r²SCAN ΔSCF on r²SCAN+rVV10 geometries run on (2×2)-O_hcp/Ru(0001) at θ_O = 0.25, C atom (bonded to H, C and S, and to Ru of the surface) of intact adsorbed thiophene, coverage 0.99 per nm² (remark: not checked against measurements; partly dissociated, with a bond stretched by over 18%; a bond of the surface opens) finished: core-level C 1s binding-energy shift (relative to C bonded to H, C and S in gaseous thiophene, after adding the adsorbate-free surface's work function) = -1.47 eV, initial-state part of the C 1s shift (relative to C bonded to H, C and S in gaseous thiophene, after adding the adsorbate-free surface's work function) = 1.41 eV, final-state (screening) part of the C 1s shift (relative to C bonded to H, C and S in gaseous thiophene, after adding the adsorbate-free surface's work function) = -2.88 eV
r²SCAN+rVV10 run on W (110), bare, reaction Mo(C6H6)2 → C12H11Mo* + H* (by C-H scission) at a full inhibitor layer of butanethiol (bound by BuSH → C4H9* + S* + ½ H2; 2.7 per nm²), less one molecule per cell,, 1.48 nm² cell (remark: a spectator ligand has slipped on or left its metal; an unconfirmed saddle; the inhibitors move aside, over an unknown barrier) finished: reacting C-H distance at the transition state = 1.55 Å, reacting H-W distance at the transition state = 1.81 Å, reacting C-W distance at the transition state = 2.10 Å
DFT-r2SCAN run on HfO₂ with the monoclinic P21/c crystal structure, stress-free finished: mean static permittivity (at fixed strain) = 17.6, lowest principal static permittivity (at fixed strain) = 14.6, middle principal static permittivity (at fixed strain) = 18.3, highest principal static permittivity (at fixed strain) = 20.1
HSE06 (relaxed in HSE06) + transition-state theory with r²SCAN prefactors run on oxygen vacancy point defect in non-crystalline Ga₂O₃, 180-atom sample no. 6 (remark: a learned potential made the glass; not checked against measurements; corrected for the glass's own relaxation) finished: activation energy of the defect's diffusivity (charge +2, 100 to 400 °C) = 1.68 eV, log10 of the diffusivity's Arrhenius prefactor in cm²/s (charge +2, 100 to 400 °C) = -1.5